Within r2SCAN+rVV10, TaMo3S5Te3 in Pm (-2.4% biaxial strain parallel to (001)) is found to have a calculated bandgap energy of 0.00 eV.
ordered In0.2Al0.8Sb in R3m was studied in GGA-PBEsol (remark: doubtful), where its effective mass of electrons equals 0.16 m₀.